DFT (r2SCAN) predicts that substitutional hydrogen on an oxygen site, H_O, in amorphous indium gallium tin oxide (In:Ga:Sn = 4:1:1) (q = +1, d(H–In) = 1.87 Å, 1.97 Å, d_min(H···O) = 2.71 Å) (remark: a learned potential made the glass; this method's wavenumbers just missed their lab check) has a highest hydrogen mode frequency, harmonic of 1458 cm-1 and a QB(H) of -0.46 e.